Computed values

| compound | space group | system | functional | remark | result |
|---|---|---|---|---|---|
| HfO2 | Pca21 | C substitutional on O (C_O), at the O site with 4 Hf neighbors (average distance 2.18 Å), spin moment 1 μB in the +5 charge state and 0 μB in the +4 charge state | DD-r2SCAN | it has rearranged away from the named sites; one charge is never the lowest (negative U); an unsure charge correction; a lower structure may be missing; such values missed their lab check | vertical emission energy if radiative (electron capture at charge +5) 3.14 eV; vertical photoionization energy (electron release from charge +4) 6.50 eV; vertical emission energy if radiative (hole capture at charge +4) 0.37 eV; vertical photoionization energy (hole release from charge +5) 3.73 eV |
| MgO | - | Pt substitutional on Mg (Pt_Mg), spin state with total moment 1 μB for defect charge +1 and 2 μB for defect charge 0 | HISS | a lower electronic state was found; such values missed their lab check | vertical emission energy if radiative (electron capture at charge +1) 2.03 eV; vertical photoionization energy (electron release from charge 0) 5.69 eV; vertical emission energy if radiative (hole capture at charge 0) 2.12 eV; vertical photoionization energy (hole release from charge +1) 5.78 eV |